Crystal  System  Functional  Remark  Bader charge of O (ground state) [e]  Bader charge of O (with the core hole, counting its charge) [e]
hydroxyl-terminated α-Al2O3(0001) at a bridging OH coverage of 15.3 nm⁻²  surface O atom (bonded to H and 2 Al, and to Ti of the adsorbate; 0.1 Å above the adsorbate-free surface's top heavy atom; one of 2 alike) beside the adsorbed product of the step O-H* + Ti(OiPr)4 → O-Ti(OiPr)3* + iPrOH, coverage 0.73 per nm²  r²SCAN on r²SCAN+rVV10 geometries  the product may have lower forms  -1.45  -0.90